formula, symmetry, case, theory, remark, solution energy referenced to the solute chemical potential at saturation [eV], change in volume on solute incorporation [Å³ per solute atom]
hexagonal Zr5SiSb3, P63/mcm, As at infinite dilution, r2SCAN meta-GGA, it replaces Si, 0.16, 2.9